Computed values

HSE06 hybrid DFT predicts that defect pyrochlore CsFe2F6 (space group Pnma, no. 62) has a sizes of the largest moments within atomic spheres (Fe) of 4.10 μB and a sizes of the largest moments within atomic spheres (F) of 0.12 μB.
r2SCAN meta-GGA predicts that orthorhombic TiCo5 (space group Cmmm, no. 65) has a unscreened plasma energy of free electrons of 4.34 eV, a least unscreened plasma energy over polarisations of 3.46 eV, a lowest plasmon of 12.44 eV, a sunlight absorbed by an opaque piece of 38 %, a daylight through a 10 nm film of 14 % and a width of hyperbolic range of 0.00 eV.
r2SCAN+rVV10 shifted to the HSE06 gap predicts that monoclinic K2MgHfSe4 (space group P2/m, no. 10) has a computed onset above band gap of 0.05 eV, an onset of direct absorption at 10 per μm of 3.12 eV, a direct absorption at 589 nm of 5.5 per μm and an efficiency of an ideal solar cell 0.5 μm thick by direct absorption of 22.1 %.
r2SCAN meta-GGA gives tetragonal Mg2Pt4Cu2B (space group I4/mmm, no. 139) a unscreened plasma energy of free electrons of 5.12 eV, a least unscreened plasma energy over polarisations of 4.91 eV, a lowest plasmon of 15.56 eV, a sunlight absorbed by an opaque piece of 39 %, a daylight through a 10 nm film of 24 % and a width of hyperbolic range of 0.00 eV.